Simulation summary

We ran rev-vdW-DF2 on CoCp(CO)2 adsorbed on Co/Si-terminated CoSi(100) precovered with 6.4 Cl per nm² (1.56 nm² cell) (remark: the surface itself rearranges; the layer rearranges into a higher form than its reference, and a lower one may exist) and found that its shortest Co–Si bond length between adsorbate and surface is 2.40 Å, its nearest-neighbour distance from adsorbate Co to surface Co is 2.61 Å, its shortest C–Co bond length between adsorbate and surface is 1.82 Å, its longest cobalt-carbon bond length in the adsorbate is 2.13 Å, its r_max(C–C), adsorbate-internal bonds is 1.44 Å and its longest carbon-oxygen bond length in the adsorbate is 1.18 Å. When Co(iPr-amd)2 adsorbed on Si-terminated CoSi2(111) precovered with 6.1 H per nm² (1.49 nm² cell, iPr-amd: N,N'-diisopropylacetamidinate) is calculated with rev-vdW-DF2, the shortest Co–Si bond length between adsorbate and surface is 2.34 Å, the nearest-neighbour distance from adsorbate Co to surface Co is 2.46 Å, the shortest N–Si bond length between adsorbate and surface is 1.89 Å, the r_max(C–C), adsorbate-internal bonds is 1.54 Å, the longest carbon-nitrogen bond length in the adsorbate is 1.50 Å and the longest cobalt-nitrogen bond length in the adsorbate is 2.23 Å.